DFT results

Q: What does r2SCAN give for MnPtSb [F-43m]?
A: The width of the clear window above the lowest plasmon is 0.00 eV, the width of the hyperbolic range of photon energy is 0.00 eV, the chroma C* is 10, the lightness L* is 64, the redness a* is -5 and the yellowness b* is -8.

Q: What does r2SCAN give for RhSmCa₂ [P3m1]?
A: The ratio of the second-greatest to the greatest of the three principal plasma energies is 1, the share of sunlight that a flat surface absorbs is 44 %, the transmittance of daylight through a film 10 nm thick is 38 %, the plasmonic quality −ε1/ε2 at 633 nm is 0.27, the reflectance at 633 nm is 51 % and the contrast of the reflectance between polarisations at 633 nm is 4 points.

Q: What does r2SCAN give for the (111) surface of epsilon-Ti2N [P42/mnm]?
A: The work function is 4.17 eV.

Task: estimate the r2SCAN result for FeSi-type OsSi [P213].
Answer: shear modulus 88.1 GPa and Young's modulus 234 GPa

Task: estimate the r2SCAN result for LiSc2Zn4Al [P4/mmm].
Answer: resistivity at 300 K of a square wire 8 nm wide in r2SCAN 22.4 μΩ cm

Q: What does r2SCAN give for TmGeO [P6₃mc]?
A: The density is 8.43 g/cm³ and the energy above competing phases is 32 meV/atom.

Task: estimate the r2SCAN result for a (101)-oriented surface of Ca₂SnO₄ (calcium orthostannate) [Pmc2₁].
Answer: surface energy 1.30 J/m²

Task: estimate the r2SCAN+D4 result for TiGeTe₃ [R3m].
Answer: volume 28.0 Å³ per atom

Task: estimate the HSE06 result for BaMnO3 [Pnma].
Answer: theoretical band gap 4.13 eV

Q: What does HSE06 give for vanadium dioxide(M1) [P2₁/c] (temperature: 300)?
A: The share of the heat-carrying phonons' scattering that is by four-phonon collisions at 300 K by the Boltzmann equation in HSE06 is 9.1 % and the free path beyond which half of the heat is carried at 300 K by the Boltzmann equation in HSE06 is 8.9 nm.

Q: What does r2SCAN+rVV10 give for PtSiS [Pbca]?
A: The density is 8.60 g/cm³, the energy above competing phases is 31 meV/atom and the cohesive energy is 5.48 eV/atom.

Q: What does r2SCAN give for PdPt2S3 [P42/mmc] (temperature: 300)?
A: The lattice thermal conductivity in its best direction at 300 K by the Boltzmann equation in r2SCAN is 49.60 W/(m K), the mean lattice thermal conductivity with one isotope of each element at 300 K by the Boltzmann equation in r2SCAN is 44.25 W/(m K), the share of the heat-carrying phonons' scattering that is by four-phonon collisions at 300 K by the Boltzmann equation in r2SCAN is 8.0 %, the free path beyond which half of the heat is carried at 300 K by the Boltzmann equation in r2SCAN is 137.3 nm, the lattice thermal conductivity along a at 300 K by the Boltzmann equation in r2SCAN is 49.60 W/(m K) and the lattice thermal conductivity along b at 300 K by the Boltzmann equation in r2SCAN is 49.60 W/(m K).